Calculated properties

Calculations on Ge_Zr in monoclinic ZrO2 (charge state -2) with r²SCAN yield a Bader charge of Zr (mean over 2 atoms 3.6 Å from the defect's centre) of 2.67 e, a Bader charge of O (mean over 2 atoms 3.6 Å from the defect's centre, the lower in value of 2 sorts there) of -1.35 e, a Bader charge of O (one atom 3.6 Å from the defect's centre, the higher in value of 2 sorts there) of -1.31 e, a Bader charge of Zr (one atom 3.8 Å from the defect's centre) of 2.65 e, a Bader charge of Zr (one atom 4.1 Å from the defect's centre) of 2.65 e and a Bader charge of O (one atom 4.6 Å from the defect's centre) of -1.30 e.
With r²SCAN, we obtain for Zr replacing Al at the I_1 fault, (0001) plane, in AlN in P6_3mc, No. 186 (charge state +1) a Bader charge of Zr (on the site nearest the fault plane) of 2.30 e, a distance from Zr to its nearest atom (on the site nearest the fault plane) of 2.037 Å, a Bader charge of Zr (far from the fault) of 2.31 e and a distance from Zr to its nearest atom (far from the fault) of 2.038 Å.
With r²SCAN, we obtain for a N_O-C_O pair in ordered Hf0.5Zr0.5O2 in Pc, No. 7 (polar orthorhombic, plane-by-plane Hf/Zr (001) stacking, charge q = +3, at the O position with 2 bonds to Hf (d = 2.04–2.13 Å) and 1 to Zr (d = 2.17 Å) and that with 2 bonds to Hf (d = 2.13–2.25 Å) and 2 to Zr (d = 2.13–2.26 Å)) a Bader charge of Zr (one atom 3.0 Å from the defect's centre) of 2.65 e, a Bader charge of O (one atom 3.1 Å from the defect's centre) of -1.33 e, a Bader charge of O (mean over 2 atoms 3.3 Å from the defect's centre) of -1.35 e, a Bader charge of Hf (one atom 3.3 Å from the defect's centre) of 2.65 e, a Bader charge of O (one atom 3.4 Å from the defect's centre) of -1.35 e and a Bader charge of Zr (one atom 3.6 Å from the defect's centre) of 2.67 e.
Calculations on a Zr_Si-F_O pair in alpha-quartz SiO2 in P3_221, No. 154 (charge +1, atom: Zr with 6 O at 1.90 to 2.83 Å, part of the defect) with r²SCAN yield a Bader charge of Zr (ground state) of 2.63 e.